Crystal	Space group	Method	Result
orthorhombic BiIn₂Se₄	Imma	r2SCAN+rVV10	elastic constant (C11) 66.8 GPa; elastic constant (C12) 43.1 GPa; elastic constant (C13) 45.3 GPa; elastic constant (C22) 71.2 GPa; elastic constant (C23) 52.1 GPa; elastic constant (C33) 62.8 GPa
trigonal WMoSe₃S	P3m1	r2SCAN shifted to the HSE06 gap + SOC	computed onset above band gap 0.80 eV; onset of direct absorption at 10 per μm 2.12 eV; direct absorption at 589 nm 9.6 per μm; efficiency of an ideal solar cell 0.5 μm thick by direct absorption 12.8 %
tetragonal Zn₂SiO₄	I4̄2m	r2SCAN + SOC	valence spin splitting 0.00 meV; conduction spin splitting 0.00 meV
orthorhombic Y₄PdSn₃	Pmm2	DFT-r2SCAN	mean interband ε2 from 800 to 2500 nm 30
cubic Y₄CuAl₁₂	Im3̄m	DFT-r2SCAN	interband ε2 (0.5 eV) 79; interband ε2 (0.75 eV) 52; interband ε2 (1 eV) 42; interband ε2 (1.25 eV) 29; interband ε2 (1.5 eV) 30; interband ε2 (2 eV) 28
CaY6Se8	Fm-3m	r2SCAN+rVV10	mean Bader charge (Ca) 1.43 e; mean Bader charge (Y) 1.78 e; mean Bader charge (Se) -1.52 e
TiTaV2Ge2	P4mm	DFT-r2SCAN	density 8.75 g/cm³
CsCl-type LaHg	-	DFT-r2SCAN	elastic constant (C11) 71.3 GPa; elastic constant (C12) 48.1 GPa; elastic constant (C44) 23.0 GPa